First-principles data

When a 2D sheet of SnGe3I8 in R-3m, No. 166 (1 monolayer) is calculated with PBE0@PBE, the calculated lowest direct band-gap energy E_dir is 3.822 eV.

We ran PET-OMAD-S (machine-learned potential) on a neutral monovacancy (v_Ti) in face-centered cubic titanium (27-atom supercell, elemental reference states) and found that its ΔEf is 1.62 eV. In experiments on Ti (P63/mmc), the vacancy formation energy is 1.27 eV.

We ran GGA-PBE on neutral antisite In on the Al sublattice (In_Al) (site 1 of 2) in InGa3Al2As6 in P3m1, No. 156 (supercell of 36 atoms) and found that its mean radial displacement of the defect's first coordination shell (positive outward) is 0.139 Å and its greatest distance moved by any host atom is 0.140 Å.

We ran PBEsol+D3(BJ) on Cd4HgS5 in R3m and found that its directionally averaged hole effective mass (harmonic mean) is 0.240 m_0.

When HfTiTa4Nb2C8 in P-1 is calculated with r²SCAN, the calculated band gap Eg is 0.00 eV.

We ran LDA on a substitutional P impurity at the Se site (P_Se) (3-fold site) in Sc2Se2Te in R3m, No. 160 (12.5% P doping, -1% biaxial strain in the (0001) plane) and found that its calculated E_LUMO − E_HOMO is 0.000 eV.

We ran r2SCAN+SOC on TaNbN2 in P-6m2, No. 187 and found that its calculated band gap Eg is 0.00 eV.

We ran r2SCAN+rVV10 on a 2D sheet of Sb2SeTe2 in R-3m, No. 166 (1 monolayer) (remark: doubtful) and found that its VBM depth below vacuum is 5.04 eV.

When a substitutional Y impurity at the Hf site (Y_Hf) (site 2 of 2) in Hf2ZrTiSi4 in Pm, No. 6 (25% Y-doped, at a (001) biaxial strain of +4.5% (ordered structure's axes)) is calculated with GGA-PBE, the density of states N(E) averaged over approximately EF ± 0.4 eV is 0.374 states/eV per atom.

We ran GGA-PBEsol on the (101) face of RuCuAl4 in P4/mmm, No. 123 (film 6.7 angstroms in thickness) and found that its surface energy γ is 1.39 J m-2.

When the (100) surface of PtNiSi2 in Pmn21 (3.5 Å film) is calculated with GGA-PBEsol (remark: doubtful: it includes the strain energy of another functional's geometry), the surface energy γ is 1.86 J m-2.

We ran LDA on the (110) face of FeCoPtNi in P4mm, No. 99 (film 5.5 angstroms in thickness) and found that its average nearest-neighbor distance is 2.410 Å, its film thickness (nucleus to nucleus) is 3.784 Å and its shortest interatomic contact is 2.317 Å.